With OFR2, we obtain for delta1-molybdenum mononitride a calculated energy band gap of 0.00 eV. Measurements on MoN (hexagonal, ordered, P63mc) find a band gap of 0 eV (a metal, no gap).